DFT results

According to r2SCAN, a (010) slab of zirconium titanium germanide (Zr$_{2}$Ti$_{3}$Ge$_{4}$) (P2$_{1}$/c) (3.4 Å film) has a D(E) averaged from about 0.2 eV below to about 0.2 eV above E$_{F}$ of 1.049 states/eV per atom.
At the r²SCAN+D3(BJ)-ATM level, a (001) slab of Pt-Pd-Cu compound Pt$_{5}$PdCu$_{6}$ (P2/m) (6.5 Å film) shows a D(E) averaged from about 0.2 eV below to about 0.2 eV above E$_{F}$ of 0.836 states/eV per atom.